Simulation summary

Q: What does HSE06 give for the (Cl(O) + F(O)) complex in monoclinic zirconia (space group P2_1/c) (charge +1, spin 1/2, on the O site with 3 Zr at a mean 2.09 Å and the O site with 3 Zr at a mean 2.09 Å, about C1 symmetry, nucleus: Zr with 7 O at 2.05 to 2.26 Å, 3.23 Å from the atom with the most spin) (remark: hardly checked against measurements for such a metal; much of the isotropic part may be the PAW potential's error; the isotropic part is numerically unsure by about 3 MHz; the orbital term is left out, and may be large; the isotropic part lacks core polarization)?
A: The smallest-magnitude principal value of the ⁹¹Zr hyperfine tensor is 3.04 MHz, the zirconium-91 principal hyperfine coupling (intermediate in magnitude) is 4.78 MHz and the ⁹¹Zr hyperfine interaction tensor eigenvalue of greatest magnitude is 6.35 MHz.

Q: What does HSE06 give for the (C(O) + La(Zr)) complex in HZO (HfZrO4) (space group Pc) (polar orthorhombic phase, Hf and Zr in alternate (001) planes, charge 0, spin 1/2, on the O site with 1 Hf and 2 Zr at a mean 2.11 Å, about C1 symmetry, nucleus: Zr with 7 O at 2.00 to 2.45 Å and 1 C at 2.18 Å, 2.18 Å from the atom with the most spin) (remark: the isotropic part is numerically unsure by about 3 MHz; the isotropic part lacks core polarization)?
A: The smallest-magnitude principal value of the ⁹¹Zr hyperfine tensor is -3.40 MHz, the zirconium-91 principal hyperfine coupling (intermediate in magnitude) is -5.42 MHz and the ⁹¹Zr hyperfine interaction tensor eigenvalue of greatest magnitude is -17.0 MHz.